## Ag1 Na2 P1 in Cmcm
r2SCAN+rVV10 results
crystallographic density D_x: 3.64 g/cm3
energy relative to competing phases: -48 meV per atom
atomisation energy per atom: 2.66 eV/atom

## Ra1 Se3 Ta1 in P63/mmc
r2SCAN+rVV10 results
crystallographic density D_x: 7.93 g/cm3
energy relative to competing phases: -67 meV per atom
atomisation energy per atom: 5.15 eV/atom
density of states at the Fermi level: 0.27 per eV per atom

## molybdenum sulfide selenide in P-3m1
r2SCAN+rVV10 results
crystallographic density D_x: 5.87 g/cm3
energy relative to competing phases: 16 meV per atom
atomisation energy per atom: 4.78 eV/atom

## Co1 Ga1 in P21
r²SCAN results
crystallographic density D_x: 8.65 g/cm3
energy relative to competing phases: 84 meV per atom
atomisation energy per atom: 3.89 eV/atom
density of states at the Fermi level: 0.55 per eV per atom

## chalcopyrite MgSnAs2 in I-42d
r²SCAN results
crystallographic density D_x: 4.40 g/cm3
energy relative to competing phases: -40 meV per atom
atomisation energy per atom: 3.09 eV/atom

## zinc titanium nitride in Pna21
r²SCAN results
crystallographic density D_x: 4.90 g/cm3
energy relative to competing phases: -57 meV per atom
atomisation energy per atom: 4.99 eV/atom

## ScV2Al4 in I4/mmm
GGA-PBEsol results
crystallographic density D_x: 3.86 g/cm3
energy relative to competing phases: -7 meV per atom
density of states at the Fermi level: 0.50 per eV per atom

## Br3 Os2 Th4 in P-3m1
vdW-DF-cx results
crystallographic density D_x: 9.71 g/cm3
energy relative to competing phases: 12 meV per atom
density of states at the Fermi level: 0.57 per eV per atom

## ErCoGe2 in Cmcm
r²SCAN results
crystallographic density D_x: 8.99 g/cm3
energy relative to competing phases: 26 meV per atom
density of states at the Fermi level: 0.41 per eV per atom

## Br8 Cu1 Mn3 in C2/m
r2SCAN+U+rVV10 results
crystallographic density D_x: 4.57 g/cm3
energy relative to competing phases: 18 meV per atom

## Mn3 Pd7 in C2/m
r²SCAN results
crystallographic density D_x: 10.17 g/cm3
energy relative to competing phases: 8 meV per atom
atomisation energy per atom: 4.25 eV/atom
density of states at the Fermi level: 0.51 per eV per atom

## MoSi2-type FeAl2, treated as non-magnetic
r²SCAN results
crystallographic density D_x: 4.88 g/cm3
atomisation energy per atom: 4.20 eV/atom